crystal & symmetry & case & functional & isotropic hyperfine parameter A$_{iso}$ of ¹⁴N [MHz] & ¹⁴N dipolar HFCC A$_{dip}$ (A∥ = A$_{iso}$ + 2A_dip) [MHz] & ¹⁴N quadrupole coupling constant e²qQ/h [MHz] & spin-up minus spin-down electron count in the atom's Voronoi cell [electrons] \\
\hline
wurtzite AlN & #186 & point defect Ir$_\text{Al}$, charge -2, spin 1, about C3v symmetry, nucleus: N with 3 Al at 1.84 Å and 1 Ir at 2.03 Å, 2.03 Å from the atom with the most spin & DD-PBE0 on HSE06 geometries & 1.12 & -2.03 & 1.40 & 0.134 \\